Formula	System	Functional	Remark	Al 2p BE shift (reference: mean peak position inside the amorphous Al₂O₃, defect absent) [eV]
Al2O3 on GaN(0001)	Al atom (bonded to 4 O at 1.73 to 1.83 Å; 2.3 Å from the defect's centre; 2.1 Å into the amorphous Al2O3 from the interface at the Ga face (0001) of GaN) at an O vacancy with added 2 H (charge +4; 1.7 Å into the amorphous Al2O3 from the interface at the Ga face (0001) of GaN) in a stack	HSE06 ΔSCF	atoms' shifts narrowly missed their lab check; one small model of the interface; the glass has partly ordered; includes a wider rearrangement of the stack; the passivant doesn't stay bonded at the defect; the frozen core made Al's shifts 12% off in test molecules	1.90